Simulation summary

Ni [Fm-3m], free-standing 3 nm thick (111) film, 15 atomic layers by r²SCAN on rescaled PBEsol geometries (remark: not checked against measurements) -> E − E_bulk per atom at 0 K 0.092 eV/atom, excess energy normalized by the nominal surface area at 0 K 2.10 J m-2
Os2Al3 [I4/mmm], free-standing 2.83 nm thick (001) film, 20 atomic layers, both faces Al-terminated and cut 1.26 Å above the next Os layer by r²SCAN (remark: not checked against measurements) -> E − E_bulk per atom at 0 K 0.094 eV/atom, excess energy normalized by the nominal surface area at 0 K 1.57 J m-2
hexagonal Re [P63/mmc, hexagonal], freestanding [10-10]-oriented nanowire, 1.05 nm in diameter,, 28-atom repeat unit by RPBE on rescaled r²SCAN geometries (remark: not checked against measurements) -> E − E_bulk per atom at 0 K 1.106 eV/atom, excess energy normalized by the nominal surface area at 0 K 3.10 J m-2
Ru2Si [Pnma], free-standing 0.61 nm diameter [100] nanowire, 12 atoms per repeat, as Ru8Si4 by RPBE on rescaled r²SCAN geometries (remark: not checked against measurements) -> E − E_bulk per atom at 0 K 1.272 eV/atom, excess energy normalized by the nominal surface area at 0 K 2.35 J m-2
tetragonal Al3Ti [I4/mmm, tetragonal], freestanding [001]-oriented nanowire, 1.06 nm in diameter,, D0_22, 48-atom repeat unit (Al36Ti12) by r²SCAN (remark: not checked against measurements; partly reconstructed from the ideal cut; magnetic here, unlike the bulk, perhaps spuriously) -> E − E_bulk per atom at 0 K 0.714 eV/atom, excess energy normalized by the nominal surface area at 0 K 1.93 J m-2
cubic Nb3Al [Pm-3n, cubic], freestanding (100) thin film (t = 0.72 nm), 5-layer slab, Al/Nb-terminated on both sides by RPBE on rescaled r²SCAN geometries (remark: not checked against measurements) -> E − E_bulk per atom (0 K, μ of excess atoms set to that of metallic Al) 0.539 eV/atom, excess energy normalised by nominal surface area (T = 0 K, extra atoms referred to aluminum metal) 1.73 J m-2
ScAl [Pm-3m], free-standing 0.45 nm diameter [110] nanowire, 4 atoms per repeat, as Al2Sc2 by PBEsol on rescaled r²SCAN geometries (remark: not checked against measurements) -> E − E_bulk per atom at 0 K 1.897 eV/atom, excess energy normalized by the nominal surface area at 0 K 1.82 J m-2
cubic Nb [Im-3m, cubic], freestanding (110) thin film (t = 3.99 nm), 17-atomic-layer-thick film by RPBE on rescaled r²SCAN geometries (remark: not checked against measurements) -> E − E_bulk per atom at 0 K 0.111 eV/atom, excess energy normalized by the nominal surface area at 0 K 1.92 J m-2
Cu2Al3 [P-3m1], free-standing 0.74 nm diameter [2-1-10] nanowire, 12 atoms per repeat, as Al7Cu5 by PBEsol on rescaled r²SCAN geometries (remark: not checked against measurements; partly reconstructed from the ideal cut) -> E − E_bulk per atom (0 K, μ of excess atoms set to that of metallic Cu) 0.762 eV/atom, excess energy normalised by nominal surface area (T = 0 K, extra atoms referred to copper metal) 1.55 J m-2
Ni2Al3 [P-3m1], free-standing 0.74 nm diameter [10-10] nanowire, 22 atoms per repeat, as Al14Ni8 by r²SCAN (remark: not checked against measurements; partly reconstructed from the ideal cut; a lower structure may have been missed) -> E − E_bulk per atom (0 K, μ of excess atoms set to that of metallic Al) 0.877 eV/atom, excess energy normalised by nominal surface area (T = 0 K, extra atoms referred to aluminum metal) 1.92 J m-2
AuAl2 [Fm-3m], free-standing 1.16 nm diameter [110] nanowire, 25 atoms per repeat, as Al16Au9 by PBEsol on rescaled r²SCAN geometries (remark: not checked against measurements) -> E − E_bulk per atom (0 K, μ of excess atoms set to that of metallic Au) 0.490 eV/atom, excess energy normalised by nominal surface area (T = 0 K, extra atoms referred to gold metal) 1.27 J m-2
trigonal Pt2Al3 [P-3m1, trigonal], freestanding (10-10) thin film (t = 0.8 nm), 7 atomic planes thick, aluminum outermost on each side by PBEsol on rescaled r²SCAN geometries (remark: not checked against measurements) -> E − E_bulk per atom (0 K, μ of excess atoms set to that of metallic Al) 0.353 eV/atom, excess energy normalised by nominal surface area (T = 0 K, extra atoms referred to aluminum metal) 1.43 J m-2
PdSi [Pnma], free-standing 0.57 nm diameter [010] nanowire, 6 atoms per repeat, as Pd3Si3 by r²SCAN (remark: not checked against measurements) -> E − E_bulk per atom at 0 K 1.087 eV/atom, excess energy normalized by the nominal surface area at 0 K 1.69 J m-2
hexagonal Ti [P63/mmc, hexagonal], freestanding [10-10]-oriented nanowire, 0.59 nm in diameter,, 8-atom repeat unit by RPBE on rescaled r²SCAN geometries (remark: not checked against measurements; partly reconstructed from the ideal cut) -> E − E_bulk per atom at 0 K 1.363 eV/atom, excess energy normalized by the nominal surface area at 0 K 1.82 J m-2
cubic CoSi [P213, cubic], freestanding (110) thin film (t = 1.86 nm), 36 atomic layers thick, Si termination on both surfaces, each cut 0.58 Å above the underlying Co/Si plane by PBEsol on rescaled r²SCAN geometries (remark: not checked against measurements) -> E − E_bulk per atom at 0 K 0.170 eV/atom, excess energy normalized by the nominal surface area at 0 K 2.40 J m-2
hexagonal WC [P-6m2, hexagonal], freestanding [10-10]-oriented nanowire, 1.49 nm in diameter,, wire stoichiometry W42C42, 84 atoms in the 1D unit cell by PBEsol on rescaled r²SCAN geometries (remark: not checked against measurements) -> E − E_bulk per atom at 0 K 0.809 eV/atom, excess energy normalized by the nominal surface area at 0 K 4.65 J m-2
Al3Hf [I4/mmm], free-standing 0.66 nm thick (001) film, D022 structure, 3 atomic layers, both faces Al-terminated by PBEsol on rescaled r²SCAN geometries (remark: not checked against measurements) -> E − E_bulk per atom (0 K, μ of excess atoms set to that of metallic Al) 0.426 eV/atom, excess energy normalised by nominal surface area (T = 0 K, extra atoms referred to aluminum metal) 1.34 J m-2
Mo3Al [Pm-3n], free-standing 0.56 nm diameter [100] nanowire, 8 atoms per repeat, as Al2Mo6 by RPBE on rescaled r²SCAN geometries (remark: not checked against measurements) -> E − E_bulk per atom at 0 K 1.739 eV/atom, excess energy normalized by the nominal surface area at 0 K 2.53 J m-2
trigonal Pd2Al3 [P-3m1, trigonal], freestanding [2-1-10]-oriented nanowire, 0.49 nm in diameter,, wire stoichiometry Al3Pd2, 5 atoms in the 1D unit cell by r²SCAN (remark: not checked against measurements; partly reconstructed from the ideal cut) -> E − E_bulk per atom at 0 K 1.413 eV/atom, excess energy normalized by the nominal surface area at 0 K 1.74 J m-2
cubic OsAl [Pm-3m, cubic], freestanding (110) thin film (t = 0.42 nm), 2-atomic-layer-thick film by PBEsol on rescaled r²SCAN geometries (remark: not checked against measurements) -> E − E_bulk per atom at 0 K 1.055 eV/atom, excess energy normalized by the nominal surface area at 0 K 2.66 J m-2
trigonal Ta2N [P-3m1, trigonal], freestanding [0001]-oriented nanowire, 0.79 nm in diameter,, wire stoichiometry Ta12N6, 18 atoms in the 1D unit cell by RPBE on rescaled r²SCAN geometries (remark: not checked against measurements) -> E − E_bulk per atom at 0 K 1.149 eV/atom, excess energy normalized by the nominal surface area at 0 K 2.68 J m-2
hexagonal Al3Ir [P63/mmc, hexagonal], freestanding [10-10]-oriented nanowire, 0.92 nm in diameter,, wire stoichiometry Al24Ir8, 32 atoms in the 1D unit cell by PBEsol on rescaled r²SCAN geometries (remark: not checked against measurements; partly reconstructed from the ideal cut) -> E − E_bulk per atom at 0 K 0.746 eV/atom, excess energy normalized by the nominal surface area at 0 K 1.80 J m-2
cubic Mo3Si [Pm-3n, cubic], freestanding [110]-oriented nanowire, 0.43 nm in diameter,, wire stoichiometry Mo5Si2, 7 atoms in the 1D unit cell by PBEsol on rescaled r²SCAN geometries (remark: not checked against measurements) -> energy per atom relative to the bulk crystal at 0 K (excess atoms referenced to diamond-structure Si) 2.583 eV/atom, nominal-area surface energy γ (0 K, excess atoms at the chemical potential of bulk Si in the diamond structure) 3.11 J m-2
cubic Co [Fm-3m, cubic], freestanding [100]-oriented nanowire, 1 nm in diameter,, 26-atom repeat unit by GGA-PBEsol (remark: not checked against measurements) -> E − E_bulk per atom at 0 K 0.812 eV/atom, excess energy normalized by the nominal surface area at 0 K 3.12 J m-2